{"formula": "I41/amd WB(001) on P6/mmm TaB2(10-11), fit 2", "xc": "r2SCAN+rVV10", "work of interfacial separation [J m⁻²]": 3.82, "minimum distance across the interface d_min [angstrom]": 1.76, "contact potential difference [eV]": 0.222}
{"formula": "film of YB₄(001) on TiSi(210)", "xc": "r2SCAN+rVV10", "work of interfacial separation [J m⁻²]": 2.89, "minimum distance across the interface d_min [angstrom]": 2.01, "contact potential difference [eV]": 0.0745}
{"formula": "CdTe(110) with a Ta₂AlC(0001) overlayer", "xc": "r2SCAN+rVV10 with HSE06 band edges", "remark": "this method failed a lab check: a barrier's change between two metals on one substrate", "Schottky barrier height for electrons [eV]": -0.150, "Schottky barrier height for holes [eV]": 1.44}
{"formula": "film of TaC(100) on ZrN(100)", "xc": "r2SCAN+rVV10", "work of interfacial separation [J m⁻²]": 3.86, "minimum distance across the interface d_min [angstrom]": 2.23, "contact potential difference [eV]": 1.53}
{"formula": "Fm-3m Ba2MgWO6(100) on Fm-3m BaTe(100)", "xc": "r2SCAN+rVV10", "work of interfacial separation [J m⁻²]": 0.587, "minimum distance across the interface d_min [angstrom]": 2.79, "interface dipole (ID) [eV]": -0.0976}
{"formula": "film of Au(111) on Cu₂SnS₃(010)", "xc": "r2SCAN+rVV10", "remark": "this method failed a lab check: work of separation", "work of interfacial separation [J m⁻²]": 1.24}
{"formula": "KHgF₃(100)/Si(111), fit 4", "xc": "r2SCAN+rVV10 with HSE06 band edges", "valence-band offset (film minus the substrate) [eV]": -1.68, "conduction-band offset (film minus the substrate) [eV]": -0.630}
{"formula": "film of Pb(111) on Nb-terminated Nb₂AlC(0001)", "xc": "r2SCAN+rVV10", "work of separation (WoS) [J m⁻²]": 2.83, "work of adhesion (capped at twice the metal surface energy) [J m⁻²]": 0.931, "Young's contact angle [degrees]": 0, "vertical distance across the interface [angstrom]": 2.48}